DFT results

monoclinic (P21/c) ZrO2 with Se on 6.25% of the anion sites, stress-free, Zr32O60Se4 cell; r²SCAN+rVV10; average bond length of O 2.155 angstrom